Computed values

Task: estimate the DFT-r2SCAN result for HfZrPb4 [P-1].
Answer: mean density of states in a window of roughly ±0.4 eV centred on E_F 0.398 states/eV per atom, highest Γ-point phonon frequency of the simulation cell 155.0 1/cm and enthalpy of mixing ΔH_mix from the Cmcm end members ZrPb2 and HfPb2 0.083 meV/atom

Task: estimate the mBJ result for HfMg6O8 [Fm-3m].
Answer: electron effective mass m* 0.44 m₀

Task: estimate the BEEF-vdW result for NbS2 [R-3m].
Answer: mean density of states in a window of roughly ±0.4 eV centred on E_F 0.536 states/eV per atom

Measurements on Bi2Ti4O11 (monoclinic, C2/c) find an optical gap of 3.24 eV (powder, UV-Vis diffuse reflectance).
Task: estimate the rVV10 result for Bi2Ti4O11 [C2/m].
Answer: calculated band-gap energy 2.15 eV